Calculated properties

r²SCAN+U+rVV10 gives AgVNO5 [P21/c, #14] a crystal density of 3.90 g/cc and a signed distance to the hull of all other phases (positive above) of 61 meV atom⁻¹.